| Compound | Symmetry | Case | Theory | Remark | Result |
|---|---|---|---|---|---|
| PdSe2 | Pa-3 | Lu substituting for Pd, 1 in 8 | MS0 | - | substitution energy E_sub -2.57 eV |
| Y3CBi | P6_3/mmc | - | SevenNet-l3i5 (machine-learned potential) | - | lowest q = 0 optical phonon frequency ν_opt (minus sign if imaginary) 42.31 cm-1 |
| Ti3Ga | Pm-3m | (111) surface, 9.2 Å film | DFT (PBEsol) | - | electron work function 4.37 eV |
| Na2MnSiO4 | Pc | Mn_i×, 32-atom cell | hybrid DFT (HSE06) | doubtful: the moment doesn't fit the electron count, so bands are partly filled on this k-mesh | theoretical largest gap near EF 1.476 eV; theoretical gap between the highest occupied and lowest unoccupied levels 0.000 eV; net magnetic moment of the simulation cell (spin only) 23.25 μB; maximum local spin moment 4.521 μB |
| fluorite CaF2 | - | Zr_Ca, 1 in 8 | TM | doubtful: it includes the strain energy of another functional's geometry | substitution energy E_sub 4.05 eV |
| Ca2Pd2Si | Fdd2 | Ta substituting for Ca, 1 in 12 | DFT (r2SCAN) | - | DOS within ~0.4 eV of EF 0.471 states/eV per atom |
| ZrIrAs | P-62m | (10-10) surface, 11.4 Å film | DFT (PBEsol) | - | γ_surf 1.99 J/m2 |
| HfZr3Rh4Cu4Zn4 | I222 | - | DFT (PBEsol) | - | formation enthalpy -0.43 eV per atom |
| HfAgZn14 | Amm2 | V_Zn× (next to 12 Zn), 32-atom cell, from the pure elements | r2SCAN+D3(BJ)-ATM+SOC | doubtful: it includes the strain energy of another functional's geometry | E_form 0.65 eV |
| TiAg2Al | P4/mmm | (110) surface, 6.3 Å film | hybrid DFT (HSE06) | doubtful | DOS within ~0.2 eV of EF 0.366 states/eV per atom |
| In2Ga2Al3Sb7 | P1 | Si substituting for Sb (site 3 of 7), 1 in 14 | hybrid DFT (HSE06) | doubtful: it includes the strain energy of another functional's geometry | substitution energy E_sub 1.36 eV |
| BaSF | C2/m | (100) surface, 11.7 Å film | DFT (LDA) | doubtful: it includes the strain energy of another functional's geometry | γ_surf 0.75 J/m2 |
| YIr5 | P6/mmm | - | DFT (PBEsol) | - | atomic volume 17.0 Å³ per atom |
| CdZrF6 | Fm-3m | (001) surface, 4.2 Å film | DFT (PBEsol) | - | E_vac − E_VBM 9.12 eV |
| In2HfCl2Br4 | C2/m | (001) surface, 11.9 Å film | r2SCAN+SOC | - | electron affinity 3.58 eV |
| SrIr2Ge2 | I4/mmm | (100) surface, 4.2 Å film | DFT (PBEsol) | - | electron work function 4.08 eV |